DFT results

1. reaction Al(CH3)* → Al* + CH3* on Al/Sc-terminated Al3Sc(111) precovered with 9.5 C per nm², simulation cell of 1.16 nm² in the surface plane: RPBE//rev-vdW-DF2 (remark: the surface itself rearranges; the layer rearranges into a higher form than its reference, and a lower one may exist; the layer has a lower arrangement that the search missed; the barrier may be far too high, as the path may not begin at the reactant's lowest pose; may include a further rebuilding of the surface; the top lies below the separated reactants or products) activation barrier from the adsorbed reactant 0.76 eV
2. sapphire (Al<sub>2</sub>O<sub>3</sub>), substitutional Cl on the O site neighboring a vacancy on the Al sublattice, charge +1, spin 1/2, about C1 symmetry, nucleus: O with 3 Al at 1.88 to 1.92 Å, with the most spin: HSE (remark: the ground state is unsure) principal ¹⁷O hyperfine value (smallest in size) 35.3 MHz, principal ¹⁷O hyperfine value (middle in size) 35.8 MHz, principal ¹⁷O hyperfine value (largest in size) -291 MHz, core-polarization part of the isotropic ¹⁷O hyperfine coupling 91.4 MHz
3. layer-doped t-ZrO<sub>2</sub> (P42/nmc, Ce cation fraction 12.5%, adjacent cation planes parallel to the polar phase's bc plane filled in succession), no applied stress or strain, modeled with a Zr<sub>28</sub>Ce<sub>4</sub>O<sub>64</sub> cell: GGA-PBEsol (remark: not checked against measurements) calculated band gap (counting any defect levels) 2.28 eV
4. otherwise clean Si(001)-2×1, reaction PCl2* → PCl* + Cl* (decomposition of an adsorbed fragment; the group's Cl moves to a surface Si atom that is two bonds from its site, and its P atom bonds to a surface Si atom that is two bonds from its site) at the two atoms of one dimer (Si-PCl2 and Si-Cl), 2.36 nm² cell: r2SCAN+rVV10 (remark: this method missed its lab check on barriers; a bare dimer is flat rather than buckled in some state) activation barrier 0.24 eV, reverse barrier 1.27 eV
5. amorphous Ga-Zn-O with Ga:Zn = 1:1, O atom (neighbours Ga at 1.86 Å (which has 5 O), Zn at 1.93 Å (4 O), Zn at 1.95 Å (5 O); 3.22 Å from the defect) at an O vacancy (charge +2; the missing O was bonded to 1 Ga and 3 Zn; nearest metals Ga at 2.5 Å, Zn at 2.6 Å, Zn at 2.7 Å, Zn at 2.8 Å and Ga at 3.6 Å): LAK on r2SCAN geometries (remark: such values missed their lab check; a learned potential made the glass; includes a lasting rearrangement of the glass) quadrupole coupling C_Q of ¹⁷O -2.73 MHz, field-gradient asymmetry η 0.34
6. SiHCH3(ads) → SiCH3(ads) + H(ads) on the W(110) surface: harmonic transition-state theory on RPBE//rev-vdW-DF2 log10 of the forward rate constant in s⁻¹ (200 °C) 13.0, log10 of the forward rate constant in s⁻¹ (300 °C) 13.0, log10 of the forward rate constant in s⁻¹ (400 °C) 13.0, log10 of the backward rate constant in s⁻¹ (300 °C, per site at unit coverages) 9.2
7. gaseous InMe3, name: trimethylindium (TMIn): CCSD(T)//ωB97X-D3(BJ) (remark: not checked against measurements) vertical ionization energy 9.10 eV, adiabatic ionization energy 8.09 eV, adiabatic electron affinity 0.28 eV, anion vertical detachment energy 0.98 eV
8. hydrogenated amorphous silicon, with 10% H (modelled as H12Si108), reaction Si-Si + H2O → Si-OH + H-Si of one molecule with one Si-Si bond, at one 2.37 Å bond picked as typical, with the attacked Si bonded to 4 Si, and the leaving Si to 4 Si at angles of 90°, 96° and 116° to the bond: r2SCAN+rVV10 (remark: this method missed its lab check on reaction energies; a learned potential made the glass; some cells of the glass have a lower form) reaction energy (from the free gas and the empty glass, negative if favourable) 0.11 eV
9. reaction HCl + Si(OH)<sub>3</sub>(SiH<sub>3</sub>) → SiCl(OH)<sub>3</sub> + SiH<sub>4</sub> in aqueous solution, un-ionized molecules at 1 M in pure water, without explicit solvation: LC-ωPBE-D3(BJ)/SMD//B3LYP-D4 (remark: checked against only a few measurements) Gibbs energy of reaction at 25 °C -107.9 kJ/mol
10. aminated monoclinic HfO2(001), with 3.8 bridging NH2 and 3.8 bridging OH per nm², after adsorbing 7.6 HCl per nm², 1.05 nm² cell: r2SCAN+rVV10 (remark: a rebuilt layer, which a real surface needn't reach; the starting surface has a lower form) mean Bader charge before the modification (surface N bonded to 1 H of the added atoms) -1.33 e, mean Bader charge after the modification (surface N bonded to 1 H of the added atoms) -1.24 e, mean length of the intact back bonds to Hf before the modification (surface N bonded to 1 H of the added atoms) 2.200 Å, mean length of the intact back bonds to Hf after the modification (surface N bonded to 1 H of the added atoms) 2.341 Å
11. monoclinic InGaZnO<sub>4</sub> (space group P2/m), substitutional Li on the Zn site neighboring substitutional Sn on the In site, ordered cation distribution, stable (not metastable) configuration for each charge state: HSE (remark: the pair may not be bound; the supercell may bias an open shell's anisotropy; not checked against measurements) slope of the formation energy with tensile biaxial strain in the (001) plane (charge +2, Fermi level at the valence band top) 158 meV/%, slope of the formation energy with tensile strain under uniaxial stress along [100] (charge +2, Fermi level at the valence band top) 29 meV/%
12. substitutional F at the O site in a-InGaZnO with In:Ga:Zn = 3:2:1, at the oxygen site bound to gallium at 1.98 and 2.11 Å and to indium at 2.12 and 2.19 Å prior to defect formation: HSE (remark: a learned potential made the glass; not checked against measurements; one site in one model) reaction energy of filling the O vacancy (negative if favourable) (from ½F2, charge 0 when empty and +1 when filled, Fermi level at the conduction band minimum) -4.26 eV, reaction energy of filling the O vacancy (negative if favourable) (from ½F2, charge +2 when empty and +1 when filled, Fermi level at the conduction band minimum) -4.38 eV